DFT results

With transition-state theory on RPBE, we obtain for a single Cu adatom at a square-microfacet (A-type) step on the Co(0001) surface (remark: the same calculation in r2SCAN+rVV10 missed its lab check on barriers) a hop frequency per pathway along the bottom of the step at 25 °C of 1.3e+08 s⁻¹, a hop frequency per pathway along the bottom of the step at 100 °C of 1e+09 s⁻¹, a hop frequency per pathway along the bottom of the step at 250 °C of 1e+10 s⁻¹ and a hop frequency per pathway along the bottom of the step at 400 °C of 3.8e+10 s⁻¹. With r2SCAN, we obtain for H at an interstitial site in amorphous In-Ga-Zn oxide (In:Ga:Zn = 1:2:1 at. ratio) (charge -1, hydroxyl O bonded to Ga at 1.88 and 2.04 Å, next O at 2.23 Å from H) (remark: a learned potential made the glass; this method's wavenumbers just missed their lab check) a harmonic O-H stretching frequency of 3658 cm-1, an O–H bond distance of 0.972 Å and a q_Bader(H) of 0.61 e. Calculations on the H-P pair (H(i)–P(Si)) in alpha-quartz silica (charge -1, spin 1/2, about C1 symmetry, nucleus: P with 1 H at 1.44 Å and 4 O at 1.67 to 1.77 Å, part of the defect and with the most spin) with HSE06 (remark: this charge is never the stable one; the isotropic part lacks core polarization) yield an isotropic hfcc a(³¹P) of 2547 MHz and a dipolar ³¹P hyperfine coupling T (A∥ = A_iso + 2T) of 150 MHz. Calculations on an O atom (bonded to 2 In and 2 Zn; 2.76 Å from the defect) at an O vacancy holding two H (charge +2; as one H on metal and a hydroxyl; the missing O was bonded to 1 In, 1 Ga and 1 Zn; nearest metals Zn at 1.7 Å, Ga at 2.0 Å, In at 2.8 Å, Zn at 3.3 Å and Zn at 3.3 Å) in amorphous indium gallium zinc oxide with an atomic ratio of In:Ga:Zn = 5:1:6 with r2SCAN (remark: such values missed their lab check; a learned potential made the glass) yield a ¹⁷O quadrupole coupling C_Q (eQV_zz/h) of 1.99 MHz and a quadrupolar asymmetry parameter ηQ of 0.69. With RPBE, we obtain for a rhodium adatom on copper (100) (remark: the same calculation in r2SCAN+rVV10 missed its lab check on barriers) a ΔE_hop, easy direction of 0.873 eV and a surface exchange barrier of 0.690 eV. With HSE06-D3(BJ)//r2SCAN+rVV10, we obtain for the reaction O-H* + Ru(tmm)(CO)3 → O-Ru(CO)3(tmm·H)* (Ru(tmm)(CO)3 = tricarbonyl(trimethylenemethane)ruthenium) at a full inhibitor layer of (dimethylamino)trimethylsilane (bound by SiMe3(NMe2) + H* → SiC3H9* + C2H7N; 2.7 per nm²), less one molecule per cell, on OH-terminated a-MoO3 (4.1 OH/nm²) as a model for molybdenum native oxide (1.46 nm² of surface per supercell) (remark: not checked against measurements; from a constrained structure, not a true saddle; one patch of a glass that a learned potential made) a saddle-point energy relative to the isolated reactants of 0.05 eV and a transition-state destabilization by the inhibitor (positive if raised), inhibited minus uninhibited surface at their respective best sites of 0.06 eV. With PBEsol ΔSCF on HSE06 geometries, we obtain for an O atom (bonded to 1 H at 0.98 Å, 1 Zn at 2.13 Å and 2 In at 2.20 to 2.32 Å; bonded to the added H; 7.3 Å into the amorphous In3GaZn2O8 from the interface) at an O vacancy with added 2 H (charge +4; 5.7 Å into the amorphous In3GaZn2O8 from the interface) in a stack of amorphous Al2O3 on amorphous In3GaZn2O8 (remark: atoms' shifts narrowly missed their lab check; one small model of the interface; includes a wider rearrangement of the stack; the passivant doesn't stay bonded at the defect; the defect has rebonded away from its first site) a ΔEB(O 1s) relative to the same atom in the defect-free system of 2.77 eV, a ΔEB^initial(O 1s) vs. the same atom without the defect of 2.38 eV and a final-state contribution to the O 1s core-level shift relative to the same atom without the defect of 0.39 eV. Calculations on the reaction As-As + H2O → As-OH + H-As of one molecule with one As-As bond in a-As2Se3 (at one 2.52 Å bond picked for a low transition state, with the attacked As bonded to 2 Se and 1 As, and the leaving As to 2 Se and 1 As at angles of 86° and 96° to the bond) with transition-state theory on r2SCAN+rVV10 (remark: not checked against measurements; a learned potential made the glass; other bonds change too; the highest of 2 saddles; no tunnelling or back reaction) yield a base-10 logarithm of the ZPE-inclusive rate prefactor in s⁻¹ at 25 °C of 14.7, a common logarithm of the rate constant in s⁻¹ at T = 400 °C, given a molecule neighboring the bond of 8.3, a base-10 logarithm of the ZPE-inclusive rate prefactor in s⁻¹ at 400 °C of 13.7, a common logarithm of the rate constant in s⁻¹ at T = 900 °C, given a molecule neighboring the bond of 10.4 and a base-10 logarithm of the ZPE-inclusive rate prefactor in s⁻¹ at 900 °C of 13.5. With harmonic transition-state theory on r2SCAN+rVV10//rev-vdW-DF2, we obtain for the splitting of Al(C2H5)F* into AlF* and C2H5* on the RuAl(100) surface with aluminum as the outermost layer (remark: the same calculation in rev-vdW-DF2 missed its lab check on barriers) a log10 k_fwd (s⁻¹) at 200 °C of 3.6, a log10 k_fwd (s⁻¹) at 300 °C of 5.2, a log10 k_fwd (s⁻¹) at 400 °C of 6.4 and a log10 kb (s⁻¹ per site, unit coverages) at 300 °C of 10.7. Calculations on one Mo atom adsorbed on two Ag monolayers grown pseudomorphically on W(110) with transition-state theory on RPBE with r2SCAN+rVV10's prefactor (remark: not checked against measurements; the added element's arrangement is assumed; the prefactor is assumed, and may be tenfold off) yield a rate per path of the adatom exchange mechanism with a surface-layer atom at 25 °C of 59000 s⁻¹, a rate per path of the adatom exchange mechanism with a surface-layer atom at 100 °C of 1.9e+06 s⁻¹, a rate per path of the adatom exchange mechanism with a surface-layer atom at 250 °C of 1e+08 s⁻¹ and a rate per path of the adatom exchange mechanism with a surface-layer atom at 400 °C of 9.4e+08 s⁻¹. Calculations on boron-doped wurtzite AlN (16.7% of cation sites) ((0001)-oriented film at +1% biaxial strain, single Al40B8N48 special quasirandom structure, lowest unconstrained polarization-switching path found for 48 formula units) with HSE06 on r2SCAN+rVV10 geometries (remark: not checked against measurements) yield a ferroelectric switching barrier of 73.9 meV per formula unit. Calculations on the gas-phase dissociative ionization e⁻ + GaH(OH) → GaH + OH⁺ + 2 e⁻ with ωB97M-V//ωB97X-D3(BJ) (remark: not checked against measurements) yield a 0 K thermochemical limit for the reaction of 15.82 eV. With transition-state theory on HSE06-D3(BJ)//r2SCAN+rVV10, we obtain for MoCl5 adsorbed on a full inhibitor layer of bis(dimethylamino)dimethylsilane (bound by SiMe2(NMe2)2 + H* → SiC4H12N* + C2H7N; 1.4 per nm²), less one molecule per cell, on Cu2O(100) with 5.6×10¹⁴ cm⁻² bridging OH (copper native oxide model) (cell footprint 1.43 nm², gas pressure set to 10 Pa) (remark: not checked against measurements; its electronic state is in doubt; with estimated vibrations) a log10 θeq of the intact molecule at 400 °C, neglecting reactions of 0.0. Calculations on initially bare bixbyite Y2O3(111), after adsorbing 6.2 HCl per nm² (1.94 nm² cell) with r2SCAN+rVV10 (remark: a rebuilt layer, which a real surface needn't reach; from a provisional projection) yield a ⟨ICOHP⟩ of intact Y–O back bonds, before modification, surface Y sites taking up 1 added Cl of -3.66 eV and an ICOHP_avg,after of retained Y–O back bonds for surface Y coordinated by 1 added Cl of -3.28 eV. With HSE06, we obtain for a Ti-on-Sn substitution (Ti(Sn)) in rutile tin dioxide (space group No. 136) (lowest formation energy configuration for each q) (remark: not checked against measurements) an algebraically smallest eigenvalue of Pij, the elastic dipole tensor, in the 0 charge state (positive if the crystal expands) of -9.4 eV, a middle principal value of the elastic dipole tensor Pij at q = 0 (positive = expands the crystal) of -6.4 eV and a P1 in the 0 charge state (elastic dipole principal values ordered P1 ≥ P2 ≥ P3, positive for dilatation of the crystal) of -5.6 eV. Calculations on the gas-phase dissociative ionization e⁻ + SiF(OH)2 → Si(OH)2⁺ + F + 2 e⁻ with ωB97M-V//ωB97X-D3(BJ) (remark: not checked against measurements) yield a 0 K thermochemical limit for the reaction of 13.49 eV. With r2SCAN+rVV10, we obtain for the band of the bend of OH bonded to two Hf (the higher in wavenumber of 2 such; 2 modes per cell) at the reacting site before the step O-H* + HfCl4 → O-HfCl3* + HCl on hydroxylated monoclinic HfO2(-111), with 2.3 terminal OH and 2.3 bridging OH per nm² (1.3 nm² cell) (remark: such values missed their lab check in r2SCAN+rVV10) a harmonic wavenumber of the lowest mode in the band of 1079 cm-1 and a highest harmonic normal-mode frequency within the band of 1088 cm-1. With r2SCAN, we obtain for an O atom (bonded to 2 In and 1 Ga; 2.58 Å from the defect) at an O vacancy (charge +2; the missing O was bonded to 4 In and 1 Ga; nearest metals Ga at 2.2 Å, In at 2.2 Å, In at 2.4 Å, In at 2.5 Å and In at 2.6 Å) in amorphous ternary oxide containing indium and gallium in a mole ratio of 3 to 1 (remark: such values missed their lab check; a learned potential made the glass; includes a lasting rearrangement of the glass) a ¹⁷O quadrupole coupling C_Q (eQV_zz/h) of 4.71 MHz and a quadrupolar asymmetry parameter ηQ of 0.33. With harmonic transition-state theory on optB88-vdW//rev-vdW-DF2, we obtain for scission of surface-bound SiCl(CH3)2 into surface-bound SiClCH3 and CH3 on Ir(111) (remark: the same calculation in rev-vdW-DF2 missed its lab check on barriers) a log10 k_fwd (s⁻¹) at 200 °C of 5.8, a log10 k_fwd (s⁻¹) at 300 °C of 6.9, a log10 k_fwd (s⁻¹) at 400 °C of 7.7 and a log10 kb (s⁻¹ per site, unit coverages) at 300 °C of 4.2. With r2SCAN on r2SCAN+rVV10 geometries, we obtain for a C atom (bonded to 2 O and C) of intact adsorbed CF3COOH on surface-hydroxylated (0001) α-Al2O3 (areal density of bridging OH = 15.3 nm⁻²) (coverage 0.73 × 10¹⁴ cm⁻²) (remark: partly dissociated, with a bond stretched by over 18%; less sure, as electrons probably drifted into a level that the hole pulls down) a Bader atomic charge q(C) in the core-hole final state, hole charge counted of 0.58 e and a change in adsorbate Bader electron population from the ground state to the core-hole state (overestimates electron transfer) of 0.19. With rev-vdW-DF2, we obtain for interstitial H inside the layer of free-standing monolayer InSe (remark: not checked against measurements) a binding energy of the free neutral atom to the sheet (positive if bound) of 0.92 eV. With r2SCAN, we obtain for a Ga atom (bonded to 4 O; 3.26 Å from the defect) at an O vacancy holding two H (charge 0; as two H on metals; the missing O was bonded to 2 In and 1 Zn; nearest metals In at 2.0 Å, In at 2.4 Å, Zn at 3.2 Å, Ga at 3.3 Å and Ga at 3.6 Å) in amorphous InGaZnO4 (remark: not checked against measurements; a learned potential made the glass; with the core hole its sign may differ) a Ga 1s BE shift (initial state only) vs. mean Ga BE of the defect-free film of -0.04 eV and a Ga 1s BE shift (initial state only, same atom, defective minus pristine) of -0.28 eV. With rev-vdW-DF2, we obtain for the Cr(CO)6 adsorption complex on clean Ru(0001) (coverage 0.99 per nm², reacted: split into CrC4O4 (on Ru) and 2 × CO (on Ru), 2 Cr-C bonds opened) (remark: the same calculation in r2SCAN+rVV10 missed its lab check; other products may be lower) a ΔE_ads, reactive, from the gas phase (exothermic < 0) of -3.76 eV. With rev-vdW-DF2, we obtain for SiCl3OC(CH3)(CHC(CH3)(O)) on the Co/Si-terminated CoSi(100) surface (remark: this method missed its lab check on binding energies; a lower, chelated state may have been missed) a harmonic ΔG_ads at 200 °C, 10 Pa of -0.64 eV, a harmonic ΔG_ads at 300 °C, 10 Pa of -0.32 eV and a harmonic ΔG_ads at 400 °C, 10 Pa of 0.00 eV. Calculations on gaseous TiCl2(NMe2) (name: dichloro(dimethylamido)titanium) with binary-encounter-Bethe (BEB) theory on Hartree-Fock orbitals with an ωB97M-V threshold (remark: not checked against measurements; its ionization threshold is unsure; Hartree-Fock's electronic state may differ from DFT's) yield a total electron ionization cross section at 50 eV of 15.6 Å², a total electron ionization cross section at 70 eV of 16.6 Å², a total electron ionization cross section at 100 eV of 16.2 Å², a total electron ionization cross section at 200 eV of 12.9 Å², a total electron ionization cross section at 500 eV of 7.62 Å² and a total electron ionization cross section at 1000 eV of 4.63 Å². With LAK on r2SCAN geometries, we obtain for an O atom (bonded to 2 In and 1 Ga; 2.97 Å from the defect) at interstitial H (charge -1; as H on metal; nearest metals In at 1.9 Å, In at 2.3 Å, In at 2.9 Å, Ga at 3.1 Å and Ga at 3.4 Å) in amorphous In-Ga-Zn oxide (In:Ga:Zn = 10:1:1) (remark: such values missed their lab check; a learned potential made the glass; usually not the lowest form at this charge) a ¹⁷O quadrupole coupling C_Q (eQV_zz/h) of 5.94 MHz. With PW6B95-D3(BJ)//ωB97X-D3(BJ), we obtain for the gas-phase silylation Ir(acac)(CO)2 + SiHCl3 → Ir(SiCl3)(CO)2 + Hacac (Hacac: acetylacetone (enol), acac: acetylacetonate) (remark: not checked against measurements) an enthalpy change at 298 K from the separated reactants to the singlet activated complex of step 1 of 2 of 58.3 kJ/mol. With PBEsol on HSE06 geometries, we obtain for the vacancy-N pair (Va(O)–N(O)) in rutile germanium dioxide (space group No. 136) (charge +2, spin 1/2, about C2v symmetry, nucleus: Ge with 5 O at 1.85 to 1.87 Å and 1 N at 2.11 Å, 2.11 Å from the atom with the most spin) (remark: the isotropic part lacks core polarization) an isotropic hyperfine coupling A_iso of the ⁷³Ge nucleus of 6.54 MHz and a ⁷³Ge dipolar hyperfine constant T (A∥ = a_iso + 2T) of 0.21 MHz. With rev-vdW-DF2, we obtain for the dissociation of adsorbed EtCp into cyclo[C(CH2CH2)CHCHCHCH]* and H* on the Mo(110) surface (remark: not checked against measurements) a reaction energy with each species adsorbed separately of -0.56 eV. With r2SCAN+rVV10//rev-vdW-DF2, we obtain for atomic Al adsorbed on Al-terminated θ-CuAl2(001) precovered with 2.7 dmap per nm² (1.83 nm² cell, dmap: 1-dimethylamino-2-propoxide) (remark: the same calculation in rev-vdW-DF2 missed its lab check on clean surfaces; the surface itself rearranges; the search may have missed a lower arrangement of the layer) a formation energy with respect to Al(s) of 0.37 eV. Calculations on the gas-phase reaction Al(acnac)3 → Al(acnac)2 + acnac (acnac: 4-methylamino-3-penten-2-onato) with r2SCAN-D4//PBE0-D3(BJ) (remark: not checked against measurements; the program warned about an electronic state) yield a bond strength as the dissociation enthalpy at T = 298 K of 361.3 kJ/mol. With r2SCAN+rVV10, we obtain for the reaction H2(g) + Cl* → H* + HCl(g) (exchange with a surface group; the two bonds swap partners) at a surface C atom on 4H-SiC(000-1), otherwise H-terminated (neighbouring C site occupied by H, cell area 0.98 nm²) (remark: not checked against measurements) a binding energy before reaction (negative if bound) of -0.05 eV, an energy change on going from the separated reactants to the separated products of -0.68 eV, a ΔE_rxn from the separated reactants to the adsorbed products, prior to desorption of -0.83 eV and an energy needed to release the adsorbed product into the gas phase of 0.15 eV.